Calculated properties

We ran LAK ΔSCF on r2SCAN geometries on a Zn atom (neighbours O at 1.91, 1.96, 1.99 and 2.24 Å; nearest metal Ga at 2.90 Å) in amorphous InGaZnO<sub>4</sub> (melt-quench model no. 2, without defects) (remark: not checked against measurements; a learned potential made the glass) and found that its core-electron binding energy shift ΔCEBE of Zn 2p from the Zn mean in the defect-free film is -0.10 eV.